Computed values

formula; symmetry; theory; result
TiCu4ZnAl2; P4/mmm; r2SCAN meta-GGA; "ε2^inter(0.5 eV) 66; ε2^inter(0.75 eV) 40; ε2^inter(1 eV) 29; ε2^inter(1.25 eV) 30; ε2^inter(1.5 eV) 30; ε2^inter(2 eV) 20"
MgZrCdTl; Pmmm, orthorhombic; r2SCAN meta-GGA; "ε2^inter(0.5 eV) 25; ε2^inter(0.75 eV) 24; ε2^inter(1 eV) 20; ε2^inter(1.25 eV) 20; ε2^inter(1.5 eV) 19; ε2^inter(2 eV) 19"
SrAg8Zn4; I4/mmm, tetragonal; r2SCAN meta-GGA; "ε2^inter(0.5 eV) 105; ε2^inter(0.75 eV) 56; ε2^inter(1 eV) 31; ε2^inter(1.25 eV) 30; ε2^inter(1.5 eV) 20; ε2^inter(2 eV) 10"
orthorhombic Ruddlesden–Popper La4Ni3O10; Cmce, orthorhombic; r²SCAN+U; "ε2^inter(3 eV) 1.1; ε2^inter(5 eV) 1.4"
Ca2InSi2; Cmmm, orthorhombic; r2SCAN meta-GGA; "ε2^inter(0.5 eV) 24; ε2^inter(0.75 eV) 11; ε2^inter(1 eV) 11; ε2^inter(1.25 eV) 17; ε2^inter(1.5 eV) 19; ε2^inter(2 eV) 17"
La3Pt4Ge4; Immm; r2SCAN meta-GGA; "ε2^inter(0.5 eV) 54; ε2^inter(0.75 eV) 35; ε2^inter(1 eV) 23; ε2^inter(1.25 eV) 18; ε2^inter(1.5 eV) 14; ε2^inter(2 eV) 11"
PtInGa; P-62m, hexagonal; r2SCAN meta-GGA; "ε2^inter(0.5 eV) 171; ε2^inter(0.75 eV) 83; ε2^inter(1 eV) 52; ε2^inter(1.25 eV) 34; ε2^inter(1.5 eV) 24; ε2^inter(2 eV) 16"
BaMg2Sn2; I4/mmm, tetragonal; r2SCAN meta-GGA; "ε2^inter(0.5 eV) 10; ε2^inter(0.75 eV) 9.8; ε2^inter(1 eV) 9.9; ε2^inter(1.25 eV) 19; ε2^inter(1.5 eV) 18; ε2^inter(2 eV) 23"
V2MoRh9; R3m; r2SCAN meta-GGA; "ε2^inter(0.5 eV) 73; ε2^inter(0.75 eV) 63; ε2^inter(1 eV) 55; ε2^inter(1.25 eV) 59; ε2^inter(1.5 eV) 67; ε2^inter(2 eV) 64"
La2Mg6Si3; P-62m; r2SCAN meta-GGA; "ε2^inter(0.5 eV) 8.4; ε2^inter(0.75 eV) 21; ε2^inter(1 eV) 27; ε2^inter(1.25 eV) 30; ε2^inter(1.5 eV) 24; ε2^inter(2 eV) 32"
Zr3RuCu2; P-3m1, trigonal; r2SCAN meta-GGA; "ε2^inter(3 eV) 11; ε2^inter(5 eV) 11"
HfPd7; I4/mmm; r2SCAN meta-GGA; "ε2^inter(3 eV) 13; ε2^inter(5 eV) 7.8"
Mn2NiAuN; P4/mmm, tetragonal; r2SCAN meta-GGA; "ε2^inter(3 eV) 12; ε2^inter(5 eV) 7.5"
FeCo2Ir; P4/mmm; r2SCAN meta-GGA; "ε2^inter(3 eV) 16; ε2^inter(5 eV) 6.4"
Rh2In2Sn; P4/mbm; r2SCAN meta-GGA; "ε2^inter(3 eV) 11; ε2^inter(5 eV) 12"
Ni8Au; I4/mmm, tetragonal; r2SCAN meta-GGA; "ε2^inter(0.5 eV) 66; ε2^inter(0.75 eV) 40; ε2^inter(1 eV) 31; ε2^inter(1.25 eV) 31; ε2^inter(1.5 eV) 29; ε2^inter(2 eV) 18"
Ta2WS6; C2/m; r²SCAN+rVV10; "ε2^inter(0.5 eV) 10; ε2^inter(0.75 eV) 4.9; ε2^inter(1 eV) 5.8; ε2^inter(1.25 eV) 6.7; ε2^inter(1.5 eV) 7.5; ε2^inter(2 eV) 12"
Fe6IrGe; R-3m, rhombohedral; r2SCAN meta-GGA; "ε2^inter(3 eV) 13; ε2^inter(5 eV) 7.7"
Ca3Ag2AuIn3; P-62m, hexagonal; r2SCAN meta-GGA; "ε2^inter(3 eV) 7.7; ε2^inter(5 eV) 3.7"
Y8Bi3SbTe4; R-3m, rhombohedral; r²SCAN+rVV10; "ε2^inter(3 eV) 9.3; ε2^inter(5 eV) 9.8"
La2TlGe2; P4/mbm, tetragonal; r2SCAN meta-GGA; "ε2^inter(3 eV) 14; ε2^inter(5 eV) 8.2"
Y2RuZn2; C2/m, monoclinic; r2SCAN meta-GGA; "ε2^inter(0.5 eV) 80; ε2^inter(0.75 eV) 52; ε2^inter(1 eV) 40; ε2^inter(1.25 eV) 27; ε2^inter(1.5 eV) 24; ε2^inter(2 eV) 18"
Mg2Pd2Au; C2/m, monoclinic; r2SCAN meta-GGA; "ε2^inter(3 eV) 8.0; ε2^inter(5 eV) 4.5"
CsCl-type YbPd; -; r2SCAN meta-GGA; "ε2^inter(3 eV) 5.9; ε2^inter(5 eV) 4.8"